DD-RSH-CAM run on tetragonal cesium lead tribromide, +1.2% biaxial strain in the (001) plane finished: computed minimum direct energy gap = 3.293 eV
DSH run on GaBN2 in #160 finished: computed minimum direct energy gap = 5.316 eV